{"formula": "Sr₄Sn₂PO₇", "sg": "Cm, no. 8", "case": "close pair", "xc": "SevenNet-0 (machine-learned potential)", "interaction energy of the pair (negative for attraction) [eV]": -2.613}
{"formula": "Sc₂AlSi₂", "sg": "C2/m, no. 12", "case": "Ge_Si, 1 in 12", "xc": "r2SCAN", "density of states within about 0.4 eV of the Fermi level [states/eV per atom]": 0.443}